Computed values

LDA gives SrSF₆ (C2) a theoretical band gap of 4.45 eV.
r2SCAN predicts that In2SbP (P-4m2) has a formation energy of -0.25 eV/atom.
HSE03 predicts that Sn₂GePb₅ (Pm) ((001) in-plane biaxial strain of +4.5%) has a volume of 40.3 Å³/atom.
rVV10 gives ZrSe₂ (R3m) a lowest optical phonon at the zone centre (negative if imaginary) of 70.32 cm⁻¹.
r2SCAN gives Ca₃CoC₄ (C2/m) ((100) in-plane biaxial strain of +1%) a longest distance from Co to its first shell of neighbours of 1.801 Å and a strain normal to the (100) plane of -0.995 %.
SevenNet-l3i5 (machine-learned potential) predicts that RbCdInF₆ (P312) has a bulk modulus of 27 GPa.
r2SCAN predicts that CsKLi₂Sn₂S₄ (Cm) has a volume of 28.1 Å³/atom.
LAK predicts that MoNbAl₆ (C2/m) has a net magnetic moment of 0.08 μB/atom.
PBEsol predicts that TaPt₂ (Immm) (sheared by +3.6% between the [100] and [010] axes) has a density of states within about 0.2 eV of the Fermi level of 0.509 states/eV per atom, a mean Fermi velocity of 6.202 10⁵ m/s, an energy relative to the unstrained cell of 10.30 meV/atom and a shear stress of 5.897 GPa.
HISS gives MgV2Rh3 (P4/mmm) a volume of 13.9 Å³/atom.
r2SCAN gives Mo₃WO₁₂ (P1) ((001) in-plane biaxial strain of +1.5%) a volume of 13.4 Å³/atom.
CAM-B3LYP predicts that CdZn₅S₅Se (P3m1) has a theoretical smallest direct gap of 5.124 eV.
r2SCAN gives Mg2Zn3STe4 (R3m) (+1.5% biaxial strain in the (11-20) plane) (remark: without LO-TO splitting) a highest zone-center phonon frequency of 349 cm-1.
PBEsol predicts that Ga₆P₅Sb (P3m1) has a bulk modulus of 75 GPa.
HSE06 predicts that GeSiO₄ (I4₁md) (-1% axial strain in the [110] direction) has a theoretical smallest direct gap of 5.333 eV.
HISS predicts that SrC₂-II (C2/c) has a theoretical band gap of 4.03 eV.
r2SCAN gives HfTiAl2 (Cmmm) a density of states within about 0.4 eV of the Fermi level of 0.743 states/eV per atom.
r2SCAN predicts that Zr₃Sn (Cmcm) (lattice fixed to that of Ti₃Sn) (remark: without LO-TO splitting) has a highest zone-center phonon frequency of 278 cm-1.
r2SCAN gives BaIn₂AgZn (I4mm) a volume of 26.0 Å³/atom.
r2SCAN gives CdZn3S3Se (R3m) a lowest optical phonon at the zone centre (negative if imaginary) of 65.88 cm⁻¹, a mean lattice thermal conductivity at 300 K of 11.15 W/(m K), a lattice thermal conductivity across the c axis at 300 K of 11.14 W/(m K), a lattice thermal conductivity along the c axis at 300 K of 11.15 W/(m K) and a mean lattice thermal conductivity at 300 K with a single isotope of each element of 11.57 W/(m K).
PBEsol gives Ba₂HFI₂ (P4̄m2) (+0.8% axial strain in the [110] direction) a lowest optical phonon at the zone centre (negative if imaginary) of 64.11 cm⁻¹, a mean electronic relative permittivity of 4.369 and a long-wavelength refractive index (mean over directions) of 2.090.
DD-RSH-CAM gives pyrochlore Lu2Ti2O7 (Fd-3m) (-0.5% uniaxial strain along [001]) a theoretical smallest direct gap of 5.492 eV.
r2SCAN-L predicts that Nb₂TiAu₂ (I4/mmm) has a density of states within about 0.2 eV of the Fermi level of 0.963 states/eV per atom.
r2SCAN gives antiperovskite La₃InN (Pm3̄m) a density of states within about 0.4 eV of the Fermi level of 0.492 states/eV per atom and a highest zone-centre vibration of the computed cell of 331.5 cm⁻¹.